{"compound": "pristine Cu(111)", "system": "full inhibitor layer of benzoic acid (bound by PhCOOH → C7H5O2* + ½ H2), 1.48 nm² cell, 5.4 molecules per nm²", "method": "r²SCAN+rVV10", "E_vac − E_F [eV]": 3.13}
{"compound": "CoSi2", "space_group": "Fm-3m", "system": "free-standing 0.61 nm thick (111) film, 6 atomic layers, both faces Si-terminated and cut 0.77 Å above the next Co layer, with 8.2 H atoms/nm² adsorbed in an ordered layer on the top face", "method": "r²SCAN", "remark": "this method missed its lab check on elements' work functions", "electron work function W, mean of the top and bottom sides [eV]": 4.77}